{"formula": "TaNbMoP3", "sg": "Amm2", "case": "-1% uniaxial strain along [100]", "xc": "r2SCAN", "first-shell Nb bond distance (max.) [Å]": 2.528, "average strain perpendicular to the loading direction [%]": 0.370}
{"formula": "Co2RuNb", "sg": "Pmm2, no. 25", "case": "+1% uniaxial strain along [100]", "xc": "PBEsol", "first-shell Nb bond distance (max.) [Å]": 2.675, "average strain perpendicular to the loading direction [%]": -0.352}